Simulation summary

r2SCAN meta-GGA predicts that V₄MoAl (space group P4/mmm, #123) (at 2 GPa) (remark: without LO-TO splitting) has a highest Γ-point phonon frequency of 356 1/cm.
HSE06 hybrid DFT predicts that Ga₄Al₂As₅Sb (space group P3m1, #156) (remark: without LO-TO splitting) has a highest Γ-point phonon frequency of 386 1/cm.
MACE-MPA-0 (machine-learned potential) predicts that Ag₂AuTlTiTe₄ (space group P4̄2m, #111) (remark: without LO-TO splitting) has a highest Γ-point phonon frequency of 230 1/cm.
HSE06+D3(BJ) gives Na₂PtI₆ (space group R3̄, #148) (remark: without LO-TO splitting) a highest Γ-point phonon frequency of 191 1/cm.
PET-OMAD-S (machine-learned potential) gives ordered Ge₀.₆Sn₀.₄S₀.₆Se₀.₄ (space group R3m, #160) (at 2 GPa) (remark: without LO-TO splitting) a highest Γ-point phonon frequency of 247 1/cm.
EAM (force field) gives Au3Ag4 (space group Immm) (+3.6% uniaxial strain along [010], other dimensions held) (remark: without LO-TO splitting) a highest Γ-point phonon frequency of 154 1/cm.
DFT (PBEsol) gives Cd₄SnSe₅ (space group I4/mmm, #139) (+1% uniaxial strain along [110]) (remark: without LO-TO splitting) a highest Γ-point phonon frequency of 165 1/cm.
r2SCAN meta-GGA predicts that RhSb (space group P63/mmc) (remark: without LO-TO splitting) has a highest Γ-point phonon frequency of 239 1/cm.
r²SCAN+rVV10 predicts that 3R graphite (C) (+2.25% shear strain between [1-100] and [11-20]) (remark: without LO-TO splitting) has a highest Γ-point phonon frequency of 1607 1/cm. In experiments on unstrained C (diamond, Fd-3m), the highest zone-centre phonon is 1332 cm⁻¹ (single crystal, T2g, Raman).
HSE06 hybrid DFT gives Cu₂AuSn₂ (space group P3m1, #156) (at 3 GPa) (remark: without LO-TO splitting) a highest Γ-point phonon frequency of 197 1/cm.
DFT (PBEsol) gives ordered RuAl₀.₇₅In₂.₂₅ (space group P1, #1) (+2.4% biaxial strain in the (001) plane) (remark: without LO-TO splitting) a highest Γ-point phonon frequency of 336 1/cm.
DFT (PBEsol) gives cubic BaNbO₃ (remark: without LO-TO splitting) a highest Γ-point phonon frequency of 536 1/cm.
EAM (force field) predicts that TiAg2 (space group P4/nmm) (remark: without LO-TO splitting) has a highest Γ-point phonon frequency of 257 1/cm.
HSE06 hybrid DFT gives ordered RbCl₀.₂₅Br₀.₇₅ (space group Pm3̄m, #221) (+2.4% uniaxial strain along [110]) (remark: without LO-TO splitting) a highest Γ-point phonon frequency of 92 1/cm.
DFT (PBEsol) gives grumiplucite (HgBi₂S₄) (remark: without LO-TO splitting) a highest Γ-point phonon frequency of 340 1/cm.
DFT (PBEsol) predicts that ordered Rb₀.₅Li₀.₅Br (space group Immm, #71) (at 4.5 GPa) (remark: without LO-TO splitting) has a highest Γ-point phonon frequency of 449 1/cm.
HSE06+D3 gives Sr₂TeI₂ (space group P3̄m1, #164) (+2% biaxial strain in the (0001) plane, other dimensions held) (remark: without LO-TO splitting) a highest Γ-point phonon frequency of 144 1/cm.
SevenNet-0 (machine-learned potential) predicts that RhPt₅ (space group C2/m, #12) (remark: without LO-TO splitting) has a highest Γ-point phonon frequency of 175 1/cm.
DFT-LDA predicts that GeBi₂S₄ (space group R3̄m, #166) (remark: without LO-TO splitting) has a highest Γ-point phonon frequency of 273 1/cm.
HSE06 hybrid DFT predicts that ZnMnSn (space group P4/nmm, #129) (on the lattice of MgMnSn) (remark: without LO-TO splitting) has a highest Γ-point phonon frequency of 158 1/cm.
vdW-DF-cx predicts that In2SrF4 (space group I4/mmm) (remark: without LO-TO splitting) has a highest Γ-point phonon frequency of 343 1/cm.
PET-OMat-S (machine-learned potential) predicts that TiPt2Ge3 (space group Pm) (remark: without LO-TO splitting) has a highest Γ-point phonon frequency of 299 1/cm.
DFT (PBEsol) predicts that ZrVN (space group P3m1) (remark: without LO-TO splitting) has a highest Γ-point phonon frequency of 540 1/cm.
DFT (PBEsol) predicts that Li₅Ni (space group P6̄2m, #189) (on the lattice of Li5Pd) (remark: without LO-TO splitting) has a highest Γ-point phonon frequency of 425 1/cm.